Computed values

With r2SCAN, we obtain for Hf2MoSe3Te3 [P3m1, No. 156] (remark: doubtful: it includes the strain energy of another functional's geometry) a ΔE_f of -0.96 eV per atom.
With PBEsol, we obtain for NpAlGa [P6/mmm, No. 191] (biaxially strained by +3.6% in the (0001) plane) a cell parameter a of 4.909 Å, a c of 10.85 Å, a crystal density of 9.794 g/cm^3, a mean nearest-neighbour (NN) spacing of 2.691 Å, a shortest Np–neighbor distance in the first coordination shell of 2.646 Å and a maximum distance from Np to its first-shell neighbors of 3.162 Å.
Calculations on Cs2CuNiCl6 [P-3m1, No. 164] with HSE12s yield a total magnetic moment per atom of 0.30 μ_B/atom.
With TASK, we obtain for C4H10Se [P1, No. 1] (+1.5% biaxial strain in (010), no Poisson relaxation) a hole conductivity effective mass (directional harmonic mean) of 4.989 m_e.